[r²SCAN] cubic In₂O₃, (V_O–Ga_In) defect complex, defect charge +2, In site with CN = 6, host d(In–O) = 2.13–2.23 Å (remark: such values missed their lab check, which had only other elements): initial-state chemical shift of the indium 3d binding energy, referenced to the perfect host, for the atom with the 3rd highest value among 3 distinct kinds located 2.8 Å from the centre of the defect = 1.00 eV, indium 3d initial-state chemical shift in binding energy, referenced to the perfect lattice, for the atom with the 2nd highest value among 3 distinct kinds lying 2.8 Å from the centre of the defect = 1.12 eV, initial-state In 3d core-level binding-energy shift relative to the perfect crystal (single atom 2.8 Å from the defect center, highest value among 3 inequivalent sites at that distance) = 1.18 eV, defect-induced change in the 3d binding energy of one indium atom 4.3 Å from the center of the defect (initial-state model, relative to the perfect crystal) = 0.49 eV